Relaxed structures from a DFT study of Au on Ga's site at the As core of the perfect 60° dislocation in GaAs (F-43m)

They can include metastable forms and reference structures, such as a clean host or a free molecule. Learned potentials proposed many of the starting structures, and made any amorphous part.

The defect in the dipole's cell (As288AuGa287, charge +2), relaxed in r2SCAN:
576
Lattice="18.9511 -19.7375 -0.8986 22.6495 19.7375 0.508 0 0 16.0337" pbc="T T T"
As 24.821 -0.429 -0.224
Ga 18.282 -2.879 -0.053
As 16.022 -3.755 0.006
As 23.017 -3.703 0.004
Ga 25.324 -2.864 0.013
Ga 23.184 -6.166 0.135
As 20.647 -16.858 0.211
Ga 23.02 -16.019 0.212
As 23.188 -13.554 0.237
As 25.608 -10.267 0.234
Ga 20.93 -9.449 0.215
As 20.879 -6.988 0.151
As 27.961 -6.916 0.208
Ga 16.261 -6.197 0.193
As 30.341 -3.432 0.19
Ga 16.123 -16.047 0.266
As 16.282 -13.596 0.32
Ga 25.547 -12.755 0.264
Ga 18.579 -12.742 0.261
As 18.628 -10.285 0.256
Ga 27.953 -9.432 0.279
Ga 30.304 -5.987 0.276
Ga 11.621 -3.083 0.289
Ga 14.071 -9.511 0.368
As 14.019 -7.087 0.368
As 11.164 -0.706 0.391
As 11.78 -10.288 0.508
Ga 32.88 -2.737 0.496
Ga 9.462 -6.371 0.631
As 7.155 -7.053 0.732
As 40.442 -0.439 0.663
As 33.502 -0.316 0.739
Ga 35.912 0.444 0.694
As 9.451 -3.983 0.792
As 36.46 2.866 0.839
Ga 5.143 -2.844 0.909
Ga 1.215 0.443 1.046
Ga 32.139 3.969 1.01
Ga 34.442 7.041 0.96
As 5.73 -0.432 1.083
Ga 8.148 0.38 1.106
As 29.903 3.112 1.146
As 32.13 6.358 1.062
As 8.824 2.778 1.165
Ga 27.561 7.074 1.245
Ga 29.81 10.275 1.17
Ga 11.354 3.481 1.306
As 11.317 6.02 1.271
Ga 13.656 6.937 1.342
As 13.661 9.453 1.284
As 27.52 9.495 1.262
Ga 25.331 13.591 1.348
Ga 25.445 3.743 1.417
As 18.409 6.158 1.418
As 25.313 6.188 1.358
Ga 20.717 6.987 1.41
As 20.673 9.447 1.382
Ga 16.007 10.277 1.356
Ga 22.978 10.282 1.356
As 23.03 12.739 1.385
As 16.068 12.764 1.359
Ga 18.429 13.559 1.402
As 25.488 16.046 1.436
As 16.254 2.845 1.482
As 23.208 2.862 1.511
Ga 18.561 3.696 1.504
As 18.627 16.023 1.462
Ga 21.001 16.864 1.47
As 14.437 -0.526 1.592
As 21.343 -0.435 1.746
Ga 16.674 0.399 1.676
Ga 23.609 0.423 1.732
As 28.275 -0.356 1.776
As 19.488 -3.713 1.976
Ga 14.921 -2.931 2.027
Ga 21.774 -2.876 1.961
Ga 19.696 -6.167 2.138
As 26.61 -3.653 2.058
Ga 28.954 -2.767 2.121
Ga 30.27 0.905 2.07
Ga 19.531 -16.02 2.219
Ga 22.034 -12.726 2.237
As 22.095 -10.263 2.221
Ga 24.423 -9.444 2.223
As 17.418 -7.01 2.2
As 24.392 -6.97 2.155
Ga 26.719 -6.132 2.186
As 17.201 -16.89 2.257
As 19.709 -13.563 2.257
Ga 15.185 -12.752 2.335
As 29.12 -10.313 2.304
Ga 17.483 -9.462 2.259
As 31.479 -6.883 2.312
As 12.747 -3.887 2.288
As 15.209 -10.32 2.351
Ga 12.869 -6.299 2.38
Ga 10.636 -9.529 2.54
Ga 33.857 -6.119 2.458
As 34.017 -3.635 2.508
As 10.607 -7.127 2.602
Ga 36.453 -2.861 2.571
As 36.969 -0.431 2.685
Ga 39.35 0.417 2.67
Ga 6.07 -6.209 2.762
Ga 8.45 -3.08 2.84
Ga 32.572 0.73 2.788
As 6.155 -3.774 2.871
Ga 35.462 3.787 2.862
As 35.538 6.21 2.942
As 33.172 3.085 2.982
As 9.069 -0.717 3.141
As 2.28 -0.412 3.052
Ga 4.658 0.446 3.08
As 5.2 2.873 3.116
Ga 30.995 7.111 3.09
As 30.963 9.513 3.149
Ga 7.639 3.637 3.16
Ga 28.761 3.903 3.168
As 7.756 6.123 3.176
As 28.717 6.311 3.231
As 12.668 2.718 3.344
Ga 10.135 6.9 3.253
Ga 12.489 10.326 3.267
Ga 26.394 10.304 3.283
As 26.425 12.742 3.334
As 26.598 2.915 3.426
Ga 14.994 3.65 3.444
As 14.881 6.13 3.368
As 21.884 6.162 3.42
Ga 17.212 6.974 3.408
Ga 24.164 7.008 3.367
As 17.183 9.448 3.369
As 24.114 9.457 3.353
Ga 19.514 10.266 3.386
As 19.574 12.731 3.403
Ga 21.903 13.564 3.4
Ga 13.147 0.262 3.491
As 19.766 2.863 3.532
Ga 22.043 3.708 3.501
As 22.095 16.022 3.469
Ga 24.424 16.893 3.456
As 17.889 -0.44 3.722
Ga 20.156 0.418 3.72
Ga 27.042 0.499 3.725
As 24.818 -0.429 3.777
As 16.101 -3.751 4.043
As 23.015 -3.703 3.991
Ga 18.339 -2.877 3.972
Ga 25.322 -2.865 4.01
As 20.875 -6.988 4.149
Ga 23.181 -6.165 4.138
As 20.637 -16.855 4.216
Ga 23.007 -16.007 4.212
As 23.183 -13.545 4.242
As 25.605 -10.261 4.239
Ga 20.928 -9.449 4.219
As 27.96 -6.915 4.216
Ga 16.272 -6.198 4.206
As 30.339 -3.432 4.199
Ga 16.123 -16.047 4.274
As 16.279 -13.594 4.327
Ga 18.578 -12.743 4.266
Ga 25.542 -12.747 4.264
As 18.626 -10.286 4.258
Ga 27.953 -9.432 4.285
As 14.033 -7.105 4.345
Ga 30.303 -5.987 4.284
Ga 11.649 -3.066 4.321
Ga 14.079 -9.524 4.366
As 11.167 -0.694 4.439
As 11.785 -10.294 4.519
Ga 32.88 -2.736 4.506
Ga 9.471 -6.38 4.64
As 7.161 -7.055 4.738
As 40.416 -0.438 4.668
As 33.504 -0.316 4.749
Ga 35.916 0.446 4.704
As 9.478 -3.993 4.78
As 36.459 2.87 4.849
Ga 5.168 -2.858 4.901
Ga 1.174 0.45 5.043
Ga 32.138 3.967 5.018
Ga 34.443 7.036 4.97
As 5.71 -0.439 5.098
Ga 8.134 0.347 5.113
As 32.131 6.355 5.07
As 8.815 2.753 5.175
As 29.902 3.11 5.155
Ga 29.814 10.273 5.176
Ga 11.343 3.458 5.297
As 11.316 6.005 5.281
Ga 13.654 6.932 5.346
Ga 27.564 7.074 5.253
As 13.659 9.449 5.293
As 27.523 9.494 5.27
Ga 25.45 3.746 5.426
As 18.408 6.156 5.426
As 25.316 6.19 5.367
Ga 20.717 6.986 5.419
As 20.672 9.446 5.391
Ga 16.006 10.275 5.364
Ga 22.976 10.281 5.365
As 23.029 12.738 5.395
As 16.065 12.761 5.368
Ga 18.426 13.557 5.41
Ga 25.331 13.587 5.355
As 25.505 16.04 5.44
As 16.255 2.839 5.488
As 23.214 2.866 5.519
Ga 18.563 3.694 5.512
As 18.619 16.021 5.471
Ga 20.99 16.862 5.479
As 14.426 -0.533 5.627
Ga 16.678 0.393 5.688
Ga 23.627 0.428 5.742
As 21.37 -0.434 5.756
As 28.271 -0.356 5.783
As 19.552 -3.715 5.982
Ga 14.963 -2.932 6.041
Ga 21.821 -2.874 5.97
Ga 19.71 -6.171 6.147
As 26.601 -3.652 6.065
Ga 28.948 -2.767 6.128
Ga 30.269 0.902 6.074
Ga 19.531 -16.019 6.229
Ga 22.033 -12.724 6.247
As 22.091 -10.26 6.229
Ga 24.42 -9.442 6.231
As 17.434 -7.019 6.205
As 24.388 -6.968 6.161
Ga 26.716 -6.131 6.193
As 12.811 -3.953 6.245
As 17.201 -16.888 6.266
As 19.708 -13.561 6.266
Ga 15.185 -12.75 6.345
As 29.118 -10.314 6.311
Ga 17.49 -9.468 6.267
As 31.478 -6.885 6.321
As 15.212 -10.318 6.36
Ga 12.895 -6.357 6.364
Ga 33.856 -6.121 6.467
As 34.016 -3.637 6.518
Ga 10.64 -9.535 6.552
As 10.616 -7.135 6.613
Ga 36.451 -2.862 6.582
As 36.971 -0.432 6.698
Ga 39.353 0.418 6.688
Ga 6.074 -6.222 6.768
Ga 8.47 -3.133 6.843
Ga 32.571 0.731 6.797
As 6.164 -3.786 6.877
Ga 35.461 3.791 6.875
As 2.23 -0.409 7.043
Ga 4.576 0.464 7.044
As 33.17 3.087 6.993
As 35.538 6.215 6.957
As 5.182 2.879 7.113
Ga 7.621 3.651 7.148
Ga 30.997 7.108 7.099
As 8.991 -0.745 7.208
Ga 28.763 3.903 7.178
As 7.748 6.132 7.175
As 28.719 6.31 7.239
As 30.966 9.51 7.156
Ga 10.129 6.898 7.253
Ga 12.488 10.323 7.274
Ga 26.396 10.303 7.291
As 26.426 12.74 7.342
As 12.663 2.733 7.374
As 26.599 2.915 7.436
As 14.881 6.131 7.376
As 21.888 6.166 7.428
Ga 17.215 6.974 7.416
Ga 24.167 7.009 7.375
As 17.182 9.447 7.378
As 24.116 9.458 7.362
Ga 19.513 10.266 7.395
As 19.572 12.73 7.412
Ga 21.901 13.563 7.407
As 19.774 2.868 7.539
Ga 15.011 3.655 7.455
Ga 22.05 3.712 7.508
As 22.093 16.021 7.473
Ga 24.422 16.89 7.451
Ga 13.309 0.347 7.598
As 17.921 -0.439 7.722
Ga 20.181 0.425 7.723
Ga 27.045 0.5 7.737
As 24.823 -0.429 7.791
As 16.197 -3.765 8.003
As 23.019 -3.702 8.017
Ga 18.412 -2.87 7.966
Ga 25.326 -2.865 8.028
As 20.639 -16.854 8.228
Ga 23.009 -16.011 8.224
As 25.604 -10.262 8.248
Ga 20.929 -9.449 8.231
As 20.879 -6.988 8.164
As 27.958 -6.914 8.223
Ga 16.292 -6.212 8.212
Ga 23.185 -6.165 8.15
As 30.337 -3.432 8.206
As 11.266 -0.911 8.243
Ga 16.124 -16.045 8.284
As 16.281 -13.593 8.336
As 23.183 -13.548 8.253
Ga 18.579 -12.743 8.277
Ga 25.541 -12.749 8.273
As 18.628 -10.286 8.271
Ga 27.951 -9.431 8.292
Ga 30.301 -5.987 8.292
Ga 11.739 -3.312 8.305
Ga 14.086 -9.521 8.38
As 14.046 -7.101 8.36
As 11.787 -10.276 8.541
Ga 32.878 -2.736 8.514
As 7.162 -7.064 8.747
Ga 9.476 -6.405 8.659
As 40.427 -0.438 8.685
Ga 35.914 0.444 8.713
As 9.493 -4.017 8.807
As 33.503 -0.316 8.757
Ga 5.16 -2.859 8.893
As 36.461 2.867 8.856
As 5.602 -0.416 9.05
Ga 32.14 3.973 9.03
Ga 34.443 7.05 8.986
Ga 1.192 0.449 9.071
Ga 7.947 0.406 9.07
As 32.133 6.363 9.083
As 8.774 2.764 9.162
As 29.904 3.117 9.167
Ga 29.816 10.265 9.184
Ga 11.322 3.469 9.32
As 11.305 6.009 9.289
Ga 27.565 7.073 9.261
As 13.656 9.445 9.301
As 27.523 9.492 9.279
Ga 25.45 3.745 9.435
As 18.414 6.165 9.435
As 25.316 6.189 9.376
Ga 13.651 6.926 9.357
Ga 20.722 6.991 9.428
As 20.674 9.449 9.4
Ga 16.004 10.272 9.374
Ga 22.979 10.283 9.373
As 23.029 12.74 9.402
As 16.065 12.759 9.377
Ga 18.426 13.556 9.419
Ga 25.331 13.589 9.361
As 25.498 16.044 9.441
As 16.272 2.855 9.499
As 23.214 2.865 9.528
Ga 18.579 3.707 9.521
As 18.621 16.021 9.479
Ga 20.994 16.863 9.488
As 14.519 -0.511 9.649
Ga 16.754 0.424 9.692
As 21.366 -0.434 9.772
As 28.275 -0.353 9.794
Ga 23.625 0.427 9.754
As 19.532 -3.713 10.022
Ga 15.12 -2.921 9.982
Ga 21.808 -2.875 9.996
As 26.606 -3.651 10.079
Ga 28.951 -2.766 10.139
Ga 30.27 0.909 10.088
Ga 19.532 -16.019 10.242
As 22.093 -10.262 10.24
Ga 24.421 -9.443 10.241
As 17.435 -7.018 10.224
As 24.39 -6.969 10.173
Ga 19.711 -6.169 10.161
Ga 26.718 -6.13 10.203
As 13.017 -3.94 10.235
As 17.201 -16.888 10.276
As 19.709 -13.562 10.276
Ga 22.034 -12.726 10.258
As 29.117 -10.309 10.318
Ga 17.491 -9.468 10.281
As 31.477 -6.883 10.328
Ga 15.188 -12.75 10.355
As 15.214 -10.319 10.374
Ga 12.931 -6.342 10.402
Ga 33.856 -6.12 10.475
As 34.016 -3.636 10.525
Ga 10.647 -9.491 10.577
Ga 36.453 -2.862 10.59
As 10.635 -7.076 10.652
As 36.972 -0.432 10.706
Ga 39.353 0.418 10.698
Ga 6.063 -6.236 10.772
Ga 8.421 -3.106 10.836
As 11.136 -0.992 10.767
Ga 32.572 0.731 10.805
As 6.131 -3.807 10.877
Ga 35.464 3.787 10.881
As 33.173 3.086 11.001
As 35.542 6.209 10.961
As 8.78 -0.678 11.055
As 2.271 -0.41 11.072
Ga 4.638 0.458 11.107
As 5.19 2.881 11.13
Ga 31.003 7.125 11.112
Ga 7.623 3.65 11.164
Ga 28.765 3.913 11.188
As 7.749 6.132 11.188
As 28.724 6.322 11.249
As 30.978 9.532 11.17
Ga 10.127 6.906 11.267
Ga 12.488 10.326 11.283
Ga 26.394 10.298 11.3
As 26.418 12.733 11.35
As 12.639 2.731 11.386
As 26.602 2.921 11.445
As 14.874 6.12 11.385
As 21.887 6.163 11.437
Ga 17.211 6.967 11.426
Ga 24.166 7.008 11.384
As 17.18 9.443 11.387
As 24.114 9.455 11.37
Ga 19.512 10.263 11.404
As 19.573 12.729 11.42
Ga 21.902 13.563 11.416
Ga 13.186 0.314 11.524
As 19.773 2.865 11.55
Ga 15.006 3.639 11.468
Ga 22.05 3.71 11.518
As 22.097 16.022 11.481
Ga 24.428 16.893 11.462
As 17.91 -0.44 11.747
Ga 20.174 0.422 11.742
Ga 27.046 0.504 11.747
As 24.825 -0.427 11.802
As 23.019 -3.702 12.033
Ga 18.367 -2.875 12.014
Ga 25.326 -2.863 12.039
As 16.129 -3.753 12.072
Au 11.67 -3.088 12.126
As 20.642 -16.855 12.238
Ga 23.013 -16.012 12.241
Ga 20.93 -9.449 12.242
As 20.88 -6.988 12.176
As 27.96 -6.914 12.233
Ga 16.287 -6.204 12.227
Ga 23.186 -6.166 12.162
As 30.339 -3.431 12.216
Ga 16.125 -16.044 12.294
As 16.281 -13.592 12.348
As 23.185 -13.549 12.263
Ga 18.58 -12.743 12.288
Ga 25.543 -12.75 12.287
As 18.629 -10.286 12.283
As 25.605 -10.263 12.258
Ga 27.952 -9.43 12.303
Ga 30.303 -5.987 12.301
Ga 14.088 -9.527 12.397
As 14.048 -7.11 12.395
As 11.791 -10.292 12.541
Ga 32.88 -2.737 12.523
Ga 9.51 -6.234 12.682
As 40.432 -0.438 12.693
Ga 35.916 0.444 12.722
As 7.2 -6.992 12.759
As 33.505 -0.316 12.766
As 9.447 -3.8 12.906
Ga 5.172 -2.85 12.906
As 36.462 2.867 12.865
Ga 32.139 3.969 13.036
Ga 34.445 7.038 12.987
As 5.764 -0.428 13.086
Ga 1.198 0.446 13.082
As 32.133 6.358 13.089
Ga 8.189 0.409 13.164
As 8.825 2.801 13.181
As 29.903 3.113 13.173
Ga 29.841 10.318 13.195
As 11.314 6.03 13.297
Ga 27.575 7.095 13.27
As 13.66 9.452 13.308
As 27.544 9.522 13.287
Ga 11.352 3.502 13.358
Ga 25.454 3.754 13.443
As 18.405 6.151 13.444
As 25.325 6.201 13.384
Ga 13.659 6.937 13.368
Ga 20.715 6.983 13.436
As 20.671 9.444 13.408
Ga 16.007 10.277 13.382
Ga 22.977 10.281 13.382
As 23.03 12.739 13.41
As 16.067 12.763 13.384
Ga 18.428 13.559 13.427
Ga 25.333 13.591 13.37
As 25.505 16.049 13.449
As 16.248 2.837 13.51
As 23.217 2.869 13.537
Ga 18.561 3.687 13.528
As 18.624 16.022 13.487
Ga 20.998 16.863 13.496
As 14.357 -0.54 13.596
Ga 16.631 0.387 13.67
As 21.367 -0.433 13.782
As 28.272 -0.355 13.803
Ga 23.626 0.43 13.764
As 19.526 -3.714 14.038
Ga 14.832 -2.961 13.979
Ga 21.803 -2.873 14.007
As 26.606 -3.652 14.088
Ga 28.952 -2.766 14.148
Ga 30.269 0.906 14.094
As 22.095 -10.263 14.25
As 17.431 -7.014 14.236
As 24.392 -6.971 14.183
Ga 19.708 -6.171 14.172
Ga 26.719 -6.132 14.213
As 12.649 -3.963 14.25
As 17.203 -16.889 14.284
Ga 19.534 -16.02 14.25
As 19.71 -13.563 14.286
Ga 22.036 -12.727 14.268
As 29.119 -10.307 14.328
Ga 17.489 -9.464 14.291
Ga 24.423 -9.446 14.252
As 31.479 -6.882 14.336
Ga 15.186 -12.749 14.367
As 15.213 -10.317 14.391
Ga 12.874 -6.36 14.403
Ga 33.858 -6.119 14.484
As 34.019 -3.635 14.533
Ga 10.626 -9.532 14.56
As 10.597 -7.129 14.627
Ga 36.455 -2.861 14.598
As 36.974 -0.432 14.715
Ga 39.357 0.416 14.706
Ga 6.069 -6.208 14.789
Ga 32.571 0.731 14.812
As 6.106 -3.773 14.908
Ga 8.371 -3.028 14.944
Ga 35.462 3.787 14.889
As 33.172 3.086 15.008
As 35.541 6.21 14.969
As 2.297 -0.412 15.068
Ga 4.679 0.443 15.099
As 5.205 2.874 15.137
Ga 30.993 7.11 15.115
As 9.067 -0.694 15.157
Ga 7.638 3.648 15.191
Ga 28.761 3.905 15.194
As 7.756 6.131 15.198
As 30.958 9.513 15.175
As 28.716 6.312 15.257
Ga 10.133 6.909 15.282
Ga 12.491 10.327 15.292
Ga 26.396 10.307 15.307
As 12.668 2.728 15.382
As 14.882 6.133 15.395
As 21.884 6.16 15.444
Ga 17.214 6.974 15.434
Ga 24.164 7.008 15.391
As 17.183 9.449 15.395
As 24.116 9.457 15.377
Ga 19.514 10.267 15.412
As 19.575 12.732 15.428
As 26.424 12.744 15.358
Ga 21.904 13.565 15.424
Ga 13.146 0.271 15.53
As 26.598 2.916 15.453
Ga 14.996 3.654 15.476
Ga 22.041 3.705 15.525
As 22.102 16.024 15.489
Ga 24.435 16.894 15.471
As 19.762 2.859 15.557
As 17.857 -0.441 15.728
Ga 20.135 0.411 15.732
Ga 27.044 0.501 15.756
